DFT results

Task: estimate the harmonic transition-state theory on r2SCAN+rVV10//rev-vdW-DF2 result for the reaction MoCp(CO)2* → Mo(CO)2* + (Cp)* on Mo(110) precovered with 11.4 O per nm² (in-plane cell area 1.75 nm²) (remark: the same calculation in rev-vdW-DF2 missed its lab check on clean surfaces' barriers; the layer has a lower arrangement that the search missed; the barrier may be far too high, as the path may not begin at the reactant's lowest pose; the surface itself rearranges; the layer rearranges into a higher form than its reference, and a lower one may exist; the saddle is mainly another motion than the bond's breaking).
Answer: log10 of the forward rate constant in s⁻¹ (200 °C) -22.0, log10 of the forward rate constant in s⁻¹ (300 °C) -15.6 and log10 of the forward rate constant in s⁻¹ (400 °C) -11.1

Q: What does harmonic transition-state theory on rev-vdW-DF2 give for the reaction Mo((CH3)3CN)2(N(CH3)2)* → Mo((CH3)3CN)(N(CH3)2)* + (CH3)3CN* on Si-terminated Mo5Si3(110) (remark: this method missed its lab check on barriers)?
A: The log10 of the forward rate constant in s⁻¹ (200 °C) is 11.6, the log10 of the forward rate constant in s⁻¹ (300 °C) is 11.9 and the log10 of the forward rate constant in s⁻¹ (400 °C) is 12.0.